Simulation summary

We ran DFT-PBEsol on a (001)-oriented film of manganese aluminum germanide (roughly 12 Å in thickness, outermost Al sites occupied by Ga) and found that its mean density of states in a window of roughly ±0.2 eV centred on E_F is 0.510 states/eV per atom, its degree of spin polarisation around E_F is -12.13 % and its maximum local spin moment is 2.072 μB.